O atom transfer from adsorbed WO2I to the Si-terminated (112) surface of tetragonal WSi2, leaving WOI* by harmonic transition-state theory on rev-vdW-DF2 (remark: this method missed its lab check on barriers; the saddle has no imaginary mode on a rigid slab) => log10 of the forward rate constant in s⁻¹ at 200 °C 0.4, log10 of the forward rate constant in s⁻¹ at 300 °C 2.6, log10 of the forward rate constant in s⁻¹ at 400 °C 4.1
hydroxylated m-HfO2(-111) with terminal and bridging OH coverages of 2.3 and 2.3 nm⁻², surface Hf atom (bonded to 6 O, and to Cl of the adsorbate; 2.0 Å below the adsorbate-free surface's top heavy atom) beside reacted SiMe3Cl (split into C3H9Si (on O) and Cl (on Hf)), surface concentration Γ = 0.76 nm⁻² by PBEsol ΔSCF on r2SCAN+rVV10 geometries (remark: its lab check passed, but had no case like this; other products may be lower; less sure for a transition metal in a compound) => Hf 4f7/2 binding energy shift relative to the substrate peak 0.08 eV